First-principles data

cleavage of fluorine from surface-bound SiF₂I, with SiFI and F both staying adsorbed, on C54-TiSi₂(111) terminated by silicon
functional: rev-vdW-DF2
length of the breaking F-Si bond in the transition state: 2.23 Å
ν_imag of the transition state (magnitude, slab frozen): 141 cm-1
net Bader charge of the adsorbate at the transition state: -0.87 e
zero-point vibrational energy correction to the forward reaction barrier: -0.02 eV